Relaxed structures from a DFT study of interstitial O in Al8SbAs7 (F-43m)

They can include metastable forms and reference structures, such as a clean host or a free molecule. Learned potentials proposed many of the starting structures, and made any amorphous part.

A periodic cell (Al64As56OSb8, charge +2), relaxed in r2SCAN with forces of up to 0.12 eV/Å left:
129
Lattice="-11.485 0 11.485 0 11.485 11.485 -11.485 11.485 0" pbc="T T T"
As -8.614 5.749 2.875
As -2.866 5.661 2.911
As -11.469 8.634 2.884
As -5.747 8.585 2.876
As -14.346 11.5 2.879
As -8.602 11.479 2.882
As -11.477 14.338 2.888
Al -4.327 4.262 4.34
Al -7.166 7.152 4.321
Al -10.034 10.049 4.319
Al -12.887 12.89 4.32
As -8.611 8.585 5.739
As -2.874 8.62 5.746
Sb -5.755 11.489 5.738
As -5.729 5.722 5.755
As -14.352 8.666 5.8
Sb -17.203 11.509 5.765
As -11.461 11.475 5.771
As -14.285 14.357 5.773
Al -7.145 4.264 7.157
Al -9.924 7.084 7.16
Al -4.319 7.189 7.17
Al -12.82 10.006 7.22
Al -7.235 9.976 7.22
Al -10.032 12.936 7.154
Al -15.73 13.09 7.241
Al -12.965 15.819 7.241
As -11.459 8.405 8.53
As -8.575 5.661 8.619
As -2.864 5.8 8.622
As -5.745 8.622 8.614
As -17.171 8.667 8.619
As -20.091 11.501 8.625
As -8.613 11.505 8.598
As -2.883 11.482 8.605
As -5.763 14.353 8.596
As -11.378 14.492 8.566
As -17.198 14.359 8.684
As -13.94 11.419 9.03
Al -9.868 9.794 9.766
Al -10.043 4.255 10.05
Al -12.921 7.043 10.048
Al -7.234 7.221 9.965
Al -15.729 15.817 10.006
Al -9.977 15.932 10.027
Al -4.317 10.066 10.051
Al -18.65 12.891 10.082
Al -7.173 12.93 10.052
Al -12.905 18.705 10.067
Al -15.752 10.008 10.151
Al -12.667 13.469 10.302
Sb -11.995 10.739 10.989
As -8.627 14.394 11.428
As -11.478 5.673 11.491
Sb -5.755 5.785 11.518
As -14.437 8.41 11.511
As -20.088 8.635 11.501
As -8.631 8.592 11.488
As -2.877 8.643 11.484
Sb -22.967 11.49 11.49
As -17.201 11.476 11.509
As -5.759 11.494 11.475
O -11.496 12.697 11.468
As -20.08 14.34 11.495
As -2.878 14.331 11.488
Sb -5.79 17.172 11.466
As -11.478 17.265 11.492
As -14.404 14.489 11.593
Al -10.242 13.13 12.73
Al -12.92 4.256 12.927
Al -10.074 7.131 12.898
Al -18.651 10.048 12.936
Al -7.224 10.104 12.895
Al -15.819 12.936 12.939
Al -4.314 12.903 12.914
Al -10.043 18.681 12.928
Al -15.808 7.087 13.047
Al -21.466 12.966 12.988
Al -18.727 15.743 12.984
Al -7.265 15.709 12.996
Al -12.945 15.93 12.993
Al -15.76 18.797 12.995
Al -12.972 21.487 12.986
Al -13.213 9.799 13.116
As -8.8 11.554 14.171
As -11.485 8.595 14.34
As -11.546 14.392 14.345
As -8.614 5.765 14.359
As -5.79 8.686 14.363
As -14.383 11.508 14.368
As -5.748 14.329 14.355
As -17.226 14.383 14.369
As -14.394 17.328 14.408
Al -13.006 7.222 15.738
Al -15.757 9.974 15.744
Al -10.076 10.105 15.748
Al -18.724 12.995 15.734
Al -7.308 12.963 15.663
Al -21.475 15.742 15.729
Al -9.976 15.705 15.706
Al -15.72 21.498 15.741
Al -12.922 12.931 15.802
Al -15.801 15.83 15.805
Al -18.664 18.692 15.793
Al -12.968 18.781 15.773
Sb -11.453 5.787 17.216
As -8.607 8.687 17.182
As -11.499 11.494 17.213
As -8.615 14.328 17.223
As -20.089 14.384 17.232
As -14.378 14.355 17.209
Sb -11.507 17.17 17.178
As -17.231 17.263 17.228
Al -12.922 10.066 18.656
Al -10.057 12.902 18.656
Al -15.741 12.977 18.716
Al -12.981 15.699 18.712
Al -18.653 15.829 18.658
Al -15.789 18.67 18.667
Al -21.462 18.799 18.696
Al -18.713 21.499 18.735
As -11.488 8.643 20.095
As -11.483 14.331 20.092
As -14.38 17.187 20.076
As -20.048 17.33 20.063
Al -12.983 12.962 21.472
Al -15.744 15.698 21.476
Al -18.682 18.782 21.489
Al -21.47 21.488 21.483

A periodic cell (Al64As56OSb8, charge +2), relaxed in r2SCAN:
129
Lattice="-11.485 0 11.485 0 11.485 11.485 -11.485 11.485 0" pbc="T T T"
Sb -11.464 11.473 0.027
As -8.62 8.677 0.061
As -8.622 5.783 2.881
As -11.47 8.628 2.885
As -5.813 8.69 2.886
As -14.34 11.476 2.889
Al -4.354 4.328 4.273
Al -7.175 7.2 4.33
Al -10.058 10.091 4.316
Al -12.921 12.948 4.31
As -2.874 2.929 5.702
As -5.764 5.742 5.73
Sb -11.47 5.759 5.732
As -8.624 8.633 5.732
As -2.898 8.594 5.717
As -11.483 11.524 5.744
Sb -5.77 11.495 5.732
As -14.339 8.628 5.755
Sb -17.205 11.459 5.776
Al -7.187 4.313 7.174
Al -4.322 7.164 7.164
Al -9.989 7.254 7.234
Al -7.236 9.988 7.24
Al -12.911 10.092 7.17
Al -15.733 13.037 7.211
Al -10.05 12.955 7.177
Al -12.968 15.768 7.223
As -8.611 0.015 8.618
As -5.75 2.892 8.609
As -8.63 5.742 8.6
As -14.311 5.791 8.566
As -2.869 5.761 8.607
As -11.493 8.632 8.6
As -5.745 8.598 8.603
As -17.17 8.663 8.615
As -2.854 11.417 8.589
As -8.625 11.489 8.6
As -14.325 11.565 8.58
As -5.753 14.278 8.585
As -11.443 14.418 8.617
As -11.465 20.078 8.626
Al -10.054 4.315 10.044
Al -7.247 7.23 9.984
Al -9.987 9.988 9.988
Al -4.303 10.011 10.042
Al -15.761 10.158 10.007
Al -12.956 13.041 9.985
Al -15.731 15.751 9.986
Al -12.894 7.203 10.05
Al -7.167 12.839 10.065
Al -18.662 12.942 10.051
Al -10.012 15.838 10.081
Al -12.911 18.654 10.056
As -14.35 8.68 11.415
As -8.618 2.892 11.478
As -11.499 5.745 11.466
Sb -5.744 5.75 11.484
O -17.257 6.927 11.505
As -8.629 8.6 11.486
As -5.745 11.423 11.488
As -17.228 11.517 11.483
Sb -11.499 11.485 11.46
As -2.827 14.246 11.488
As -8.646 14.273 11.477
As -14.352 14.378 11.49
As -11.476 17.235 11.5
As -14.349 20.082 11.484
Sb -5.596 16.359 11.59
Al -16.002 7.488 12.719
Al -12.958 4.336 12.878
Al -10.066 7.165 12.91
Al -7.19 10.009 12.931
Al -4.318 12.825 12.921
Al -15.797 12.945 12.916
Al -12.915 15.802 12.924
Al -10.069 18.686 12.913
Al -12.991 10.009 12.985
Al -18.705 10.165 12.954
Al -10.028 12.92 13.031
Al -21.503 13.043 12.982
Al -18.727 15.753 12.982
Al -15.727 18.712 12.988
Al -12.979 21.463 12.98
Al -7.436 15.516 13.213
As -14.608 5.769 14.109
As -11.518 8.589 14.334
As -11.53 2.932 14.356
As -8.622 5.762 14.36
As -8.643 11.414 14.378
As -14.361 11.507 14.353
As -20.135 11.57 14.389
As -5.743 14.225 14.425
As -17.224 14.378 14.359
As -11.493 14.355 14.367
As -14.342 17.226 14.371
As -17.23 20.082 14.368
Al -13.081 7.222 15.64
Al -15.729 10.017 15.728
Al -9.995 15.727 15.743
Al -21.494 15.774 15.746
Al -12.975 18.734 15.735
Al -15.732 21.464 15.735
Al -10.087 9.995 15.822
Al -12.91 12.909 15.798
Al -7.292 12.887 15.797
Al -18.73 13.046 15.757
Al -15.791 15.803 15.796
Al -18.66 18.654 15.804
Sb -11.501 5.808 17.217
As -11.49 11.465 17.226
As -8.626 14.347 17.239
As -14.345 14.354 17.214
As -17.216 17.234 17.238
As -20.1 14.423 17.27
As -20.093 20.072 17.25
Al -12.894 9.998 18.632
Al -15.799 18.688 18.637
Al -15.681 12.927 18.687
Al -10.058 12.902 18.655
Al -12.944 15.726 18.689
Al -18.637 15.844 18.704
Al -18.734 21.472 18.739
Al -21.4 18.695 18.804
As -11.474 14.348 20.089
As -19.889 17.282 20.316
Al -15.474 15.537 21.229
Al -12.93 12.899 21.422
Al -21.466 21.485 21.467
Al -18.482 18.919 21.729

A periodic cell (Al32As28OSb4, charge +2), relaxed in r2SCAN with forces of up to 0.15 eV/Å left:
65
Lattice="0 11.485 0 -11.485 0 0 0 0 11.485" pbc="T T T"
As -5.717 0.002 0.013
As -2.813 2.83 0.025
As -8.588 2.865 0.016
As -8.532 8.578 0.04
As -2.865 8.613 0.014
Sb -5.665 5.7 0.116
Al -9.967 1.431 1.441
Al -4.294 1.435 1.441
Al -1.403 4.307 1.436
Al -10.049 7.197 1.429
Al -7.146 10.068 1.439
Al -7.242 4.238 1.542
Al -1.444 9.992 1.471
Al -4.174 7.228 1.561
As -2.82 0.018 2.841
As -5.729 8.619 2.845
As -8.591 0.007 2.88
As -11.463 2.882 2.884
As -5.712 2.884 2.894
As -2.776 5.731 2.93
As -8.622 5.796 2.907
As -11.451 8.628 2.881
Al -7.257 1.547 4.243
Al -9.916 4.249 4.239
Al -4.29 10.058 4.166
Al -1.413 1.44 4.312
Al -4.269 4.313 4.324
Al -7.105 7.186 4.305
Al -1.471 7.306 4.282
Al -10.026 10.063 4.304
As -11.456 0.003 5.732
Sb -5.685 0.105 5.713
As -2.784 2.923 5.747
As -5.729 5.719 5.733
As -3.005 8.624 5.68
As -8.462 8.71 5.688
As -8.643 2.909 5.813
Sb -0.014 6.155 6.184
Al -1.604 10.158 6.98
Al -10.065 1.423 7.215
Al -4.177 1.536 7.24
Al -7.092 4.279 7.199
Al -4.364 7.16 7.185
Al -7.113 10.078 7.222
Al -1.489 4.274 7.328
Al -9.439 7.423 7.46
As -0.591 8.161 8.153
As -8.554 0.028 8.588
As -5.721 2.819 8.633
As -11.46 2.874 8.645
As -3.011 5.667 8.645
O -10.26 8.564 8.633
As -5.72 8.626 8.635
As -2.859 11.474 8.626
As -8.434 5.662 8.73
Al -9.767 9.836 9.859
Al -1.442 1.45 10.005
Al -7.152 1.418 10.075
Al -4.285 4.153 10.067
Al -10.021 4.291 10.075
Al -7.092 7.206 10.095
Al -4.302 10.049 10.069
Al -1.61 6.987 10.151
Sb -11.397 11.328 11.347
As -11.453 5.74 11.478

A periodic cell (Al64As56OSb8, charge +2), relaxed in r2SCAN:
129
Lattice="-11.485 0 11.485 0 11.485 11.485 -11.485 11.485 0" pbc="T T T"
As -8.629 8.631 0.015
As -2.87 5.725 2.864
As -8.658 5.82 2.915
As -11.479 8.645 2.881
As -11.491 14.345 2.869
Al -4.304 4.303 4.304
Al -7.094 7.189 4.312
Al -10.03 10.071 4.297
Al -12.924 12.914 4.299
As -2.869 2.863 5.727
As -5.698 5.75 5.744
As -8.447 8.722 5.679
As -11.481 11.47 5.737
As -8.618 14.335 5.73
As -8.658 2.923 5.817
Sb -11.574 6.256 6.251
Al -13.141 10.156 6.984
Al -7.095 4.322 7.186
Al -4.262 7.18 7.177
Al -7.077 10.075 7.213
Al -10.048 12.912 7.172
Al -15.761 12.996 7.209
Al -12.972 15.725 7.222
Al -9.475 7.433 7.417
As -12.135 8.169 8.178
As -8.63 0.017 8.63
As -11.477 2.889 8.637
O -10.314 8.598 8.559
As -5.679 8.624 8.618
As -0.008 8.624 8.616
As -14.415 11.484 8.603
As -8.548 11.5 8.562
As -11.475 14.346 8.6
As -5.784 14.33 8.595
As -17.212 14.351 8.63
As -14.327 17.228 8.612
As -8.63 17.215 8.604
As -8.458 5.69 8.714
Al -9.777 9.827 9.819
Al -15.841 10.035 10.037
Al -12.945 12.933 9.954
Al -15.671 15.706 9.987
Al -10.062 15.794 10.04
Al -10.03 4.3 10.069
Al -7.08 7.217 10.066
Al -4.285 10.079 10.068
Al -18.654 12.916 10.058
Al -7.177 12.912 10.056
Al -12.914 18.673 10.053
Al -13.13 6.978 10.168
Sb -11.431 11.289 11.282
Sb -11.485 0.023 11.503
As -11.478 5.727 11.481
As -14.409 8.6 11.484
As -8.551 8.562 11.493
As -17.22 11.486 11.486
As -5.748 11.494 11.487
As -14.295 14.314 11.48
As -8.644 14.344 11.472
As -20.074 14.361 11.491
As -2.903 14.366 11.501
Sb -17.105 17.186 11.548
As -11.482 17.234 11.474
Sb -5.823 17.229 11.527
As -14.339 20.115 11.491
Al -12.923 4.292 12.924
Al -10.047 7.172 12.913
Al -12.941 9.956 12.928
Al -18.653 10.057 12.915
Al -7.18 10.062 12.903
Al -15.766 12.91 12.906
Al -10.017 12.88 12.873
Al -4.338 12.93 12.924
Al -12.908 15.812 12.898
Al -10.092 18.693 12.899
Al -15.758 7.206 12.991
Al -21.458 12.987 12.985
Al -18.687 15.732 12.985
Al -7.305 15.718 13.008
Al -15.667 18.739 13.028
Al -12.992 21.508 12.989
As -8.619 5.729 14.334
As -17.205 8.63 14.346
As -11.475 8.602 14.345
As -5.789 8.597 14.321
As -14.293 11.483 14.307
As -8.645 11.478 14.338
As -11.497 14.331 14.322
As -20.073 11.493 14.358
As -2.905 11.505 14.36
As -17.179 14.356 14.352
As -5.775 14.372 14.367
As -14.28 17.229 14.418
Al -9.872 15.615 15.61
Al -12.97 7.221 15.724
Al -15.669 9.992 15.701
Al -18.687 12.988 15.729
Al -7.307 13.015 15.714
Al -21.474 15.721 15.723
Al -15.869 21.537 15.667
Al -10.06 10.043 15.789
Al -12.904 12.903 15.801
Al -15.777 15.805 15.802
Al -18.691 18.651 15.777
Al -12.994 18.823 15.768
As -14.327 8.614 17.222
As -8.632 8.605 17.214
As -11.478 11.482 17.227
Sb -5.827 11.531 17.229
Sb -17.099 11.555 17.182
As -14.275 14.42 17.221
Sb -22.962 17.217 17.217
As -17.27 17.203 17.199
As -14.55 20.122 17.156
Al -18.688 15.781 18.649
Al -12.913 10.06 18.663
Al -10.088 12.903 18.689
Al -15.664 13.038 18.735
Al -21.493 18.722 18.721
Al -15.912 18.65 18.65
Al -18.772 21.481 18.719
Al -12.992 15.772 18.814
As -14.333 11.502 20.107
As -14.538 17.165 20.121
As -17.284 20.099 20.102
Al -12.988 12.997 21.503
Al -15.864 15.675 21.534
Al -18.77 18.716 21.484
Al -21.498 21.489 21.487

A periodic cell (Al32As28OSb4, charge +1, atomic moments summing to 0.5 μB), relaxed in r2SCAN with forces of up to 0.28 eV/Å left:
65
Lattice="0 11.485 0 -11.485 0 0 0 0 11.485" pbc="T T T"
As -8.586 2.878 0.009
As -2.861 2.876 0.026
As -11.483 5.764 0.028
As -8.599 8.628 0.029
As -5.706 11.48 0.014
Al -10.001 1.448 1.422
Al -4.281 1.432 1.435
Al -7.157 4.295 1.424
Al -1.429 4.316 1.432
Al -10.036 7.188 1.435
Al -7.146 10.049 1.431
Al -4.203 7.268 1.523
Al -1.483 9.986 1.521
As -0.014 2.822 2.807
As -5.675 2.923 2.816
As -8.531 5.793 2.812
As -8.631 11.449 2.814
As -2.857 0.01 2.889
As -2.843 5.74 2.895
As -11.451 8.614 2.891
As -5.721 8.633 2.89
Al -7.328 1.617 4.021
Al -9.788 4.079 3.969
Al -1.418 1.434 4.319
Al -4.282 4.308 4.324
Al -7.146 7.194 4.321
Al -1.444 7.219 4.253
Al -10.023 10.053 4.323
Al -4.292 10.066 4.278
O -8.555 2.843 4.538
Sb -5.876 0.166 5.694
As -2.841 2.875 5.743
Sb -11.299 5.594 5.681
As -5.719 5.751 5.748
As -8.584 8.622 5.744
As -2.856 8.628 5.741
As -11.461 0.007 5.751
As -8.941 3.223 6.397
Al -4.256 1.512 7.215
Al -1.434 4.236 7.227
Al -9.951 7.22 7.226
Al -4.282 7.188 7.179
Al -7.217 10.03 7.217
Al -1.425 10.055 7.177
Al -10.17 1.313 7.378
Al -7.035 4.466 7.383
As -2.883 0.003 8.588
As -2.813 5.757 8.578
As -11.478 8.593 8.583
As -5.716 8.65 8.588
As -5.689 2.87 8.674
As -0.026 2.882 8.72
As -8.602 5.809 8.725
As -8.582 11.458 8.677
Al -1.539 1.475 10.022
Al -4.174 4.272 9.995
Al -7.186 7.313 10.032
Al -9.986 9.945 9.994
Al -7.146 1.432 10.092
Al -10.044 4.326 10.12
Al -1.413 7.179 10.054
Al -4.291 10.057 10.052
Sb -5.656 5.801 11.455
As -2.842 8.626 11.481
Sb -0.021 11.441 11.45

A periodic cell (Al64As56OSb8, charge +1, atomic moments summing to 0.5 μB), relaxed in r2SCAN with forces of up to 0.11 eV/Å left:
129
Lattice="-11.485 0 11.485 0 11.485 11.485 -11.485 11.485 0" pbc="T T T"
As -2.883 2.889 0.022
As -8.597 8.604 0.014
Sb -11.494 11.468 0.048
As -5.699 2.913 2.801
As -8.558 5.779 2.812
As -2.883 0.016 2.895
As -0.011 2.877 2.888
As -2.882 5.749 2.883
As -11.459 8.6 2.893
As -5.736 8.606 2.882
As -8.606 11.475 2.886
Al -4.304 4.305 4.313
Al -7.166 7.182 4.322
Al -10.04 10.052 4.33
Al -12.916 12.921 4.325
As -2.873 2.88 5.746
Sb -0.002 5.747 5.746
As -11.483 11.481 5.749
As -5.74 5.737 5.751
As -8.603 8.603 5.753
As -2.873 8.615 5.757
Sb -5.736 11.483 5.751
As -8.609 14.358 5.758
As -8.946 3.198 6.379
Al -9.969 7.201 7.231
Al -4.303 7.178 7.188
Al -12.922 10.048 7.166
Al -7.225 9.988 7.248
Al -10.048 12.914 7.173
Al -15.765 12.999 7.217
Al -12.979 15.741 7.244
Al -7.053 4.449 7.38
As -14.322 5.75 8.579
As -17.22 8.648 8.575
As -11.491 8.584 8.58
As -5.733 8.608 8.63
As -14.388 11.481 8.576
As -8.605 11.489 8.611
As -2.866 11.477 8.629
As -11.476 14.357 8.604
As -5.742 14.354 8.613
As -14.355 17.236 8.627
As -11.49 20.096 8.627
As -11.525 2.875 8.725
As -8.619 5.786 8.729
As -20.094 11.456 8.69
As -17.199 14.35 8.692
Al -12.912 7.172 10.049
Al -9.986 9.969 9.957
Al -15.798 10.058 10.046
Al -7.164 12.911 10.049
Al -13.001 12.982 9.951
Al -15.703 15.752 10.039
Al -10.05 15.798 10.039
Al -10.059 4.316 10.136
Al -7.213 7.277 10.064
Al -4.302 10.046 10.061
Al -18.662 12.918 10.107
Al -12.918 18.662 10.063
Sb -17.194 5.778 11.417
Sb -11.517 11.455 11.418
As -11.501 5.759 11.52
As -14.356 8.614 11.468
As -8.63 8.63 11.51
As -17.218 11.476 11.505
As -5.732 11.479 11.482
As -14.345 14.342 11.501
As -20.097 14.354 11.525
As -8.61 14.357 11.461
Sb -17.208 17.238 11.533
As -11.478 17.226 11.477
As -14.352 20.096 11.5
Al -12.926 4.315 12.94
Al -10.056 7.183 12.94
Al -18.654 10.048 12.934
Al -7.164 10.045 12.904
Al -15.79 12.913 12.933
Al -10.018 12.94 12.895
Al -4.298 12.911 12.903
Al -12.916 15.8 12.901
Al -7.193 15.764 12.896
Al -10.053 18.663 12.902
Al -15.731 7.24 12.971
Al -12.98 9.989 12.969
Al -21.482 12.974 13.012
Al -18.716 15.74 13.011
Al -15.715 18.739 13.024
Al -12.996 21.46 13.024
As -8.652 11.447 14.287
As -11.518 14.304 14.298
As -8.619 5.752 14.373
As -11.491 8.624 14.366
As -5.754 8.627 14.379
As -14.344 11.482 14.362
As -17.216 14.351 14.371
As -14.339 17.204 14.378
Al -7.343 13.091 15.498
Al -9.813 15.56 15.474
Al -12.982 7.24 15.742
Al -15.729 9.992 15.74
Al -18.719 12.978 15.748
Al -21.475 15.732 15.748
Al -12.944 18.69 15.733
Al -10.046 10.046 15.793
Al -12.919 12.908 15.806
Al -15.791 15.783 15.813
Al -18.66 18.657 15.806
Al -15.801 21.546 15.76
O -8.567 14.322 16.013
As -8.616 8.618 17.225
As -11.484 11.472 17.234
Sb -5.904 11.648 17.182
As -14.341 14.347 17.235
Sb -11.329 17.074 17.164
As -17.216 17.23 17.231
As -14.362 20.107 17.211
Al -12.924 10.041 18.676
Al -15.728 12.973 18.732
Al -12.94 15.712 18.715
Al -18.649 15.797 18.657
Al -21.479 18.724 18.724
Al -15.786 18.667 18.651
Al -18.74 21.508 18.702
Al -10.195 12.788 18.86
As -20.095 17.224 20.087
Al -15.707 15.734 21.442
Al -18.72 18.747 21.436
Al -13.016 12.956 21.546
Al -21.494 21.447 21.524

A periodic cell (Al32As28OSb4, charge -2), relaxed in r2SCAN:
65
Lattice="0 11.485 0 -11.485 0 0 0 0 11.485" pbc="T T T"
As -8.586 2.855 0.005
As -2.84 8.6 0.007
As -8.582 8.597 0.118
Al -10.003 1.438 1.431
Al -4.282 1.418 1.421
Al -7.164 4.273 1.427
Al -1.411 4.289 1.412
Al -10.034 7.15 1.449
Al -4.259 7.183 1.433
Al -1.425 10.024 1.43
Al -7.142 10.045 1.454
As -11.46 2.853 2.847
As -8.588 5.694 2.846
As -2.846 5.723 2.849
As -5.69 8.596 2.849
As -0.003 8.597 2.843
As -8.59 0.013 2.85
As -5.723 2.85 2.854
As -2.849 11.463 2.854
Al -7.143 7.144 4.244
Al -10.04 10.041 4.245
Al -7.17 1.426 4.276
Al -1.416 1.418 4.285
Al -10.003 4.267 4.264
Al -4.283 4.283 4.286
Al -1.43 7.183 4.263
Al -4.269 10.01 4.273
As -8.591 8.593 5.577
As -2.85 2.849 5.726
As -8.589 2.851 5.692
As -5.718 5.725 5.721
As -2.846 8.596 5.693
As -11.462 11.467 5.721
Sb -11.334 5.852 5.834
Sb -5.859 11.32 5.861
Al -10.039 1.454 7.147
Al -7.141 4.245 7.144
Al -4.241 7.144 7.147
Al -1.452 10.044 7.147
Al -4.274 1.427 7.173
Al -1.425 4.273 7.166
Al -9.724 7.454 7.453
Al -7.461 9.717 7.464
As -2.847 0.014 8.592
As -8.589 0.118 8.591
As -5.69 2.85 8.592
As -0.004 2.855 8.59
As -8.585 5.579 8.588
As -2.841 5.695 8.592
O -8.592 8.582 8.596
As -5.574 8.592 8.593
As -0.113 8.597 8.585
Al -7.45 7.454 9.727
Al -9.725 9.729 9.728
Al -1.428 1.437 10.007
Al -7.144 1.452 10.042
Al -10.035 4.251 10.037
Al -4.261 4.267 10.004
Al -1.446 7.152 10.037
Al -4.242 10.041 10.041
Sb -5.83 5.852 11.336
Sb -11.329 11.349 11.334
As -2.846 2.852 11.462
As -11.458 5.728 11.459
As -5.715 11.467 11.464

A periodic cell (Al32As28OSb4, charge +2), relaxed in HSE06 with forces of up to 0.18 eV/Å left:
65
Lattice="0 11.485 0 -11.485 0 0 0 0 11.485" pbc="T T T"
As -5.712 0.005 0.014
As -2.812 2.831 0.026
As -8.591 2.864 0.016
As -8.536 8.579 0.03
As -2.871 8.614 0.021
Sb -5.659 5.699 0.128
Al -9.974 1.402 1.413
Al -4.288 1.435 1.446
Al -1.404 4.314 1.43
Al -10.058 7.205 1.42
Al -7.147 10.068 1.433
Al -7.24 4.238 1.542
Al -1.442 9.99 1.471
Al -4.169 7.225 1.573
As -2.814 0.019 2.845
As -11.478 2.841 2.846
As -5.735 8.616 2.84
As -8.59 0.007 2.873
As -5.707 2.887 2.894
As -2.757 5.733 2.946
As -8.624 5.811 2.903
As -11.445 8.63 2.884
Al -9.837 4.122 4.115
Al -7.249 1.541 4.245
Al -4.299 10.063 4.164
Al -1.41 1.431 4.325
Al -4.262 4.315 4.324
Al -7.1 7.191 4.317
Al -1.464 7.322 4.3
Al -10.019 10.066 4.304
Sb -5.672 0.119 5.714
As -2.771 2.935 5.749
As -5.718 5.726 5.734
As -3.014 8.636 5.675
As -8.452 8.721 5.692
As -11.455 11.481 5.736
As -8.638 2.907 5.819
Sb -0.053 6.252 6.288
Al -1.62 10.166 6.987
Al -10.066 1.414 7.214
Al -4.173 1.553 7.244
Al -7.086 4.294 7.199
Al -4.355 7.165 7.191
Al -7.102 10.088 7.216
Al -1.485 4.283 7.345
Al -9.438 7.428 7.458
As -0.607 8.162 8.161
As -8.553 0.021 8.588
As -2.869 0.002 8.629
As -5.735 2.817 8.632
As -11.45 2.874 8.643
O -10.304 8.554 8.616
As -5.723 8.625 8.632
As -8.427 5.667 8.732
As -3.022 5.658 8.661
Al -9.785 9.824 9.842
Al -1.441 1.454 10.002
Al -7.157 1.414 10.079
Al -4.3 4.146 10.075
Al -10.016 4.294 10.073
Al -7.086 7.201 10.1
Al -4.303 10.049 10.067
Al -1.628 6.983 10.165
Sb -11.404 11.31 11.324
As -11.454 5.739 11.476

A periodic cell (Al32As28OSb4, charge +1, net moment 1 μB), relaxed in HSE06 with forces of up to 0.33 eV/Å left:
65
Lattice="0 11.485 0 -11.485 0 0 0 0 11.485" pbc="T T T"
As -5.716 0.003 0.008
As -8.581 2.883 0.017
As -2.859 2.88 0.033
As -11.476 5.761 0.017
As -8.597 8.627 0.033
Al -4.278 1.426 1.433
Al -10.004 1.456 1.427
Al -7.156 4.296 1.438
Al -1.426 4.327 1.43
Al -10.045 7.193 1.436
Al -7.14 10.047 1.432
Al -4.202 7.262 1.528
Al -1.489 9.979 1.521
As -0.022 2.829 2.809
As -5.673 2.911 2.818
As -8.539 5.8 2.814
As -8.629 11.451 2.808
As -2.853 0.012 2.893
As -2.841 5.737 2.903
As -11.452 8.619 2.9
As -5.72 8.63 2.894
Al -7.334 1.618 4.028
Al -9.796 4.084 3.973
Al -1.42 1.439 4.322
Al -4.284 4.306 4.325
Al -7.149 7.195 4.323
Al -1.434 7.209 4.258
Al -10.019 10.057 4.323
Al -4.287 10.063 4.278
O -8.569 2.841 4.545
As -11.469 0.002 5.745
Sb -5.872 0.164 5.694
As -2.841 2.882 5.742
Sb -11.301 5.588 5.686
As -5.709 5.763 5.744
As -8.591 8.619 5.742
As -2.85 8.626 5.738
As -8.932 3.222 6.393
Al -4.255 1.519 7.214
Al -1.435 4.237 7.229
Al -9.947 7.208 7.224
Al -4.274 7.194 7.18
Al -7.221 10.024 7.216
Al -1.423 10.05 7.178
Al -10.181 1.308 7.377
Al -7.02 4.476 7.376
As -2.885 0.002 8.581
As -2.809 5.762 8.58
As -11.474 8.582 8.575
As -5.706 8.657 8.588
As -5.69 2.874 8.675
As -0.031 2.877 8.717
As -8.599 5.798 8.721
As -8.586 11.456 8.674
Al -1.547 1.476 10.02
Al -4.168 4.272 9.994
Al -7.189 7.317 10.022
Al -9.988 9.938 9.992
Al -7.156 1.438 10.086
Al -10.041 4.314 10.114
Al -1.41 7.183 10.054
Al -4.287 10.064 10.056
Sb -5.66 5.8 11.45
As -2.849 8.62 11.479
Sb -0.023 11.442 11.45

A periodic cell (Al32As28OSb4, net moment 2 μB), relaxed in HSE06 with forces of up to 0.21 eV/Å left:
65
Lattice="0 11.485 0 -11.485 0 0 0 0 11.485" pbc="T T T"
As -5.739 0.003 0.002
As -8.61 2.87 0.012
As -2.873 2.869 0.008
As -0.002 5.739 0.003
As -2.871 8.617 0.012
As -8.612 8.615 0.168
Al -4.311 1.43 1.442
Al -1.433 4.309 1.434
Al -9.971 1.467 1.477
Al -7.23 4.26 1.482
Al -10.08 7.147 1.481
Al -4.275 7.255 1.476
Al -1.482 9.996 1.482
Al -7.146 10.081 1.488
As -8.604 0.02 2.885
As -2.872 0.003 2.873
As -5.739 2.869 2.872
As -0.007 2.869 2.873
As -8.609 5.73 2.872
As -2.873 5.735 2.873
As -5.722 8.623 2.884
As -0.012 8.617 2.872
Al -7.188 1.449 4.293
Al -1.442 1.431 4.312
Al -9.972 4.266 4.275
Al -4.311 4.3 4.311
Al -7.156 7.158 4.275
Al -1.476 7.255 4.275
Al -4.292 10.039 4.293
Al -10.068 10.07 4.275
As -8.621 8.606 5.595
As -0.002 0.003 5.739
As -8.604 2.858 5.722
As -2.872 2.87 5.74
As -5.739 5.739 5.739
As -2.883 8.623 5.722
Sb -11.409 5.818 5.83
Sb -5.871 11.355 5.871
Al -7.146 4.255 7.146
Al -1.487 10.081 7.146
Al -4.292 1.45 7.188
Al -10.068 1.467 7.157
Al -1.481 4.261 7.231
Al -4.275 7.159 7.156
Al -9.711 7.515 7.495
Al -7.456 9.77 7.456
As -2.884 0.02 8.604
As -8.62 0.146 8.621
As -5.721 2.858 8.604
As -0.011 2.87 8.61
As -8.612 5.574 8.613
As -2.871 5.731 8.609
O -8.609 8.616 8.609
As -5.595 8.607 8.621
As -0.167 8.614 8.612
Al -7.492 7.513 9.715
Al -9.718 9.739 9.719
Al -1.476 1.467 9.973
Al -4.274 4.267 9.972
Al -7.156 1.467 10.068
Al -10.08 4.262 10.08
Al -1.479 7.146 10.08
Al -4.274 10.071 10.069
Sb -5.829 5.816 11.41
Sb -11.411 11.399 11.412
